DFT results

| crystal | system | functional | remark | log10[k(250 °C)/s⁻¹] for the adsorbed precursor state reacting |
|---|---|---|---|---|
| bare W(110) | reaction Mo(cht)(CO)3 → Mo(cht)(CO)2* + CO* (Mo(cht)(CO)3 = tricarbonyl(cycloheptatriene)molybdenum) at a full inhibitor layer of ethanol (bound by EtOH → C2H5O* + ½ H2; 6.7 per nm²), less one molecule per cell,, 1.48 nm² cell, gas at 10 Pa | transition-state theory on optB88-vdW//r²SCAN+rVV10 | not checked against measurements; a higher saddle may lie on the way; a spectator ligand has slipped on or left its metal; from a constrained structure, not a true saddle; the reference layer relaxed to a lower form; with estimated vibrations | -12.0 |